Calculated properties

| crystal | symmetry | method | remark | result |
|---|---|---|---|---|
| AgGaHfPd | #216 | PET-OMat-S (machine-learned potential) | - | C<sub>11</sub> 133.6 GPa; C<sub>12</sub> 135.8 GPa; C<sub>44</sub> 50.64 GPa |
| CaCl<sub>2</sub>Sr | #166 | hybrid DFT (HSE06) | without LO-TO splitting | top zone-centre optical mode 192 cm^-1 |
| AlB<sub>2</sub>N<sub>3</sub> | #36 | DFT (r2SCAN) | - | unit cell dimension a 2.723 Å; cell parameter along the b axis 14.61 Å; unit-cell parameter c 4.362 Å; ρ<sub>calc</sub> 3.468 g/cc; mean NN distance 1.609 Å; shortest B nearest-neighbour distance 1.559 Å |
| C<sub>3</sub>OTi<sub>4</sub> | #65 | BLYP+U | - | mean atomic volume 11 Å³/atom |
| AsBeCs | #187 | DFT (r2SCAN) | - | ε(0) 10 |
| FePV | #194 | DFT (LDA) | - | E<sub>f</sub> -0.7 eV/atom |
| Ag<sub>3</sub>Co<sub>2</sub> | #166 | EAM (force field) | without LO-TO splitting | top zone-centre optical mode 230 cm^-1 |
| Pt<sub>5</sub>Ta | #65 | r²SCAN+SOC | - | near-Fermi-level density of states (DOS, window half-width ≈ 0.2 eV) 0.687 states/eV per atom |